Formula; Symmetry; Method; Transverse sound velocity vt of the polycrystalline aggregate [km/s]; θD from elastic constants [K]
Cu₂Ga₂TeSe₃; C2; r2SCAN; 2.339; 272.6
Ag2Ga2SeSTe2; C2; SevenNet-l3i5 (machine-learned potential); 1.589; 176.0